DFT results

compound & system & method & remark & result \\
\hline
clean c-TaN(100), distorted & reaction Ru(chd)(CO)3 → C9H7O3Ru* + H* (by C-H scission, on the surface's metal atoms; Ru(chd)(CO)3 = tricarbonyl(1,3-cyclohexadiene)ruthenium), 1.54 nm² cell & rev-vdW-DF2//r²SCAN+rVV10 & r2SCAN+rVV10 missed its lab check on barriers; a structure isn't fully relaxed; its electronic state is in doubt; other bonds change too; the ideal slab's distortion is peculiar to this cell & activation barrier relative to the adsorbed state 1.29 eV; transition-state energy relative to the separated reactants -1.44 eV \\
bare Cu(110) & reaction Ru(EtCp)2 → Ru(EtCp)* + EtCp* (Ru(EtCp)2 = bis(ethylcyclopentadienyl)ruthenium), 1.08 nm² cell & r²SCAN+rVV10 & this method missed its lab check on barriers; crowded by its periodic images; the saddle covers only part of the step & activation barrier relative to the adsorbed state 1.02 eV \\